First-principles data

Sc₄SbS₂ (#11), chlorine substituting for sulfur (Cl_S), 1 in 8 by GGA-PBEsol => substitution energy 1.5 eV
Ge₄C (#12), (110) slab, 3.6 Å film by BEEF-vdW (remark: doubtful) => WF 4.7 eV
PtSSe (#12) by BEEF-vdW (remark: doubtful: it includes the strain energy of another functional's geometry) => enthalpy of formation -0.3 eV per atom
Cu₂HgSiSe₄ (#121) by HSE => calculated largest gap near EF 0.928 eV, calculated energy of the lowest unoccupied state relative to the highest occupied state 0.928 eV
FeGaGe (#70) by PET-OMat-S (machine-learned potential) => volume 14 A^3/atom
Ga₆As₅N (#157) by r²SCAN => transverse wave speed cT in a polycrystalline solid 3.103 km/s, elastic Debye temperature θD 374.9 K
CaMgInZn₄ (#119) by GGA-PBEsol => DOS within ~0.4 eV of EF 0.359 states/eV per atom, enthalpy of mixing ΔH_mix from the I4/mmm end members CaMg₂Zn₄ and CaIn₂Zn₄ -26.37 meV per atom
WO3 (P4/nmm), Er substituting for W, 25% Er by GGA-PBEsol => calculated largest gap near EF 1.454 eV, calculated energy of the lowest unoccupied state relative to the highest occupied state 0.000 eV; vs measured: WO3 (P21/c): band gap 2.7 eV (n-type)